1. CsGaS2-mC16 (C2/c, monoclinic): HSE06 calculated band gap Eg 4.23 eV
2. MoSiN3H (R3m, rhombohedral): r²SCAN+D4 net spin moment 0.00 μB per atom
3. O'-form P2O5: r2SCAN net spin moment 0.00 μB per atom
4. Ti11Mo5N15 (P4mm, tetragonal): PBEsol bulk elastic modulus 314 GPa